Computed values

| Crystal | Symmetry | Method | Result |
|---|---|---|---|
| rock salt NbC | - | PBEsol | density of states within about 0.2 eV of the Fermi level 0.361 states/eV per atom; mean Fermi velocity 8.164 10⁵ m/s; Drude plasma energy (mean over directions) 7.580 eV; resistivity times mean free path, ρλ (mean over directions) 7.063 10⁻¹⁶ Ω m² |
| hexagonal tantalum tungsten molybdenum phosphide TaWMoP$_{3}$ | P$\bar{6}$ | PBEsol | density of states within about 0.2 eV of the Fermi level 0.321 states/eV per atom; shear modulus (Hill average) 142.6 GPa; Young's modulus (Hill average) 356.2 GPa; elastic constant C11 349.6 GPa; elastic constant C12 132.3 GPa; elastic constant C13 180.3 GPa |